Computed values

PBE0-D3(BJ)//ωB97X-D3(BJ) gives the gas-phase ion-pair formation e⁻ + YH2(OH) → YH(OH)⁺ + H⁻ + e⁻ (remark: not checked against measurements) a 0 K thermochemical limit for the reaction of 8.14 eV. r²SCAN-D4//ωB97X-D3(BJ) predicts that the gas-phase dissociative ionization e⁻ + Te(NH2) → Te⁺ + NH2 + 2 e⁻ (remark: not checked against measurements) has a 0 K thermochemical limit for the reaction of 11.20 eV. r²SCAN-D4//ωB97X-D3(BJ) gives the gas-phase dissociative ionization e⁻ + ZrF4(py) → ZrF3(py)⁺ + F + 2 e⁻ (py: pyridine) (remark: not checked against measurements) a 0 K thermochemical limit for the reaction of 12.11 eV. PBE0-D3(BJ)//ωB97X-D3(BJ) predicts that the gas-phase dissociative ionization e⁻ + InMe2(NMe2) → InMe2⁺ + NMe2 + 2 e⁻ (remark: not checked against measurements) has a 0 K thermochemical limit for the reaction of 8.35 eV. r²SCAN-D4//ωB97X-D3(BJ) gives the gas-phase dissociative ionization e⁻ + HfH(vinyl)3 → Hf(vinyl)3⁺ + H + 2 e⁻ (remark: not checked against measurements) a 0 K thermochemical limit for the reaction of 8.90 eV. PBE0-D3(BJ)//ωB97X-D3(BJ) gives the gas-phase dissociative ionization e⁻ + NEt → H2CN + CH3⁺ + 2 e⁻ (parent molecule: ethylnitrene) (remark: not checked against measurements) a 0 K thermochemical limit for the reaction of 11.07 eV. B2GP-PLYP-D3(BJ)//ωB97X-D3(BJ) predicts that the gas-phase dissociative electron attachment e⁻ + SH(OiPr) → SH + OiPr⁻ (remark: not checked against measurements) has a 0 K thermochemical limit for the reaction of 0.77 eV. PBE0-D3(BJ)//ωB97X-D3(BJ) predicts that the I⁻ + Fe(CO)3⁺ ion-pair channel of gas-phase FeI(CO)3 under electron impact (remark: not checked against measurements; a ground state's spin is unsure) has a 0 K thermochemical limit for the reaction of 6.58 eV. PBE0-D3(BJ)//ωB97X-D3(BJ) predicts that the gas-phase dissociative electron attachment e⁻ + Ni(OH)(Me-amd) → Ni(OH) + Me-amd⁻ (Me-amd: N,N'-dimethylacetamidinato) (remark: not checked against measurements) has a 0 K thermochemical limit for the reaction of 2.08 eV. CCSD(T)//ωB97X-D3(BJ) gives the gas-phase dissociative ionization e⁻ + ZrCl(NMe2) → ZrCl + NMe2⁺ + 2 e⁻ (remark: not checked against measurements; a ground state's spin is unsure; the ion is taken intact, though it has a lower isomer) a 0 K thermochemical limit for the reaction of 13.17 eV. ωB97M-V//ωB97X-D3(BJ) gives the gas-phase dissociative ionization e⁻ + CaH → Ca⁺ + H + 2 e⁻ (remark: not checked against measurements) a 0 K thermochemical limit for the reaction of 7.82 eV. B2GP-PLYP-D3(BJ)//ωB97X-D3(BJ) gives the gas-phase ion-pair formation e⁻ + TaH5 → TaH4⁺ + H⁻ + e⁻ (remark: not checked against measurements) a 0 K thermochemical limit for the reaction of 9.93 eV. ωB97M-V//ωB97X-D3(BJ) predicts that electron-impact dissociative attachment of LaOCl gas forming LaCl and O⁻ (remark: not checked against measurements; a ground state's spin is unsure; spin-contaminated) has a 0 K thermochemical limit for the reaction of 6.14 eV. ωB97M-V//ωB97X-D3(BJ) predicts that dissociative electron capture by gaseous HfCl3(NCO) to give HfCl2(NCO)⁻ and atomic chlorine (remark: not checked against measurements) has a 0 K thermochemical limit for the reaction of 3.91 eV. B2GP-PLYP-D3(BJ)//ωB97X-D3(BJ) predicts that the gas-phase dissociative electron attachment e⁻ + GaMe2(GeH3) → GaMe2⁻ + GeH3 (remark: not checked against measurements) has a 0 K thermochemical limit for the reaction of 2.01 eV. B2GP-PLYP-D3(BJ)//ωB97X-D3(BJ) gives the gas-phase dissociative ionization e⁻ + SnBrI3 → SnBrI2 + I⁺ + 2 e⁻ (remark: not checked against measurements) a 0 K thermochemical limit for the reaction of 12.58 eV. B2GP-PLYP-D3(BJ)//ωB97X-D3(BJ) predicts that the gas-phase dissociative ionization e⁻ + AlMe3(CO) → AlMe2(CO) + CH3⁺ + 2 e⁻ (remark: not checked against measurements) has a 0 K thermochemical limit for the reaction of 12.77 eV. ωB97M-V//ωB97X-D3(BJ) gives the SeO2(OH)⁻ + OH channel of dissociative attachment to SeO2(OH)2 in the gas phase (remark: not checked against measurements) a 0 K thermochemical limit for the reaction of -1.14 eV. PBE0-D3(BJ)//ωB97X-D3(BJ) gives the gas-phase electron-impact dissociative ionization e + MoO2F2 → MoOF2⁺ + O + 2e (remark: not checked against measurements) a 0 K thermochemical limit for the reaction of 15.71 eV. r²SCAN-D4//ωB97X-D3(BJ) gives the gas-phase dissociative electron attachment e⁻ + CrO2Me2 → CrO2Me⁻ + CH3 (remark: not checked against measurements; the double hybrid and the other functionals disagree) a 0 K thermochemical limit for the reaction of -0.04 eV. B2GP-PLYP-D3(BJ)//ωB97X-D3(BJ) gives the gas-phase dissociative ionization e⁻ + WF2Cl4 → WF2Cl3 + Cl⁺ + 2 e⁻ (remark: not checked against measurements) a 0 K thermochemical limit for the reaction of 15.43 eV. r²SCAN-D4//ωB97X-D3(BJ) predicts that the gas-phase dissociative electron attachment e⁻ + GeH(OMe) → Ge(OMe) + H⁻ (remark: not checked against measurements) has a 0 K thermochemical limit for the reaction of 2.16 eV. CCSD(T)//ωB97X-D3(BJ) predicts that the gas-phase dissociative electron attachment e⁻ + ZrMe(OMe) → Zr(OMe) + CH3⁻ (remark: not checked against measurements; a ground state's spin is unsure) has a 0 K thermochemical limit for the reaction of 2.56 eV. PBE0-D3(BJ)//ωB97X-D3(BJ) predicts that the gas-phase electron-impact dissociative ionization e + SnF(NH2)3 → Sn(NH2)3⁺ + F + 2e (remark: not checked against measurements; a structure keeps a stray imaginary mode) has a 0 K thermochemical limit for the reaction of 11.45 eV.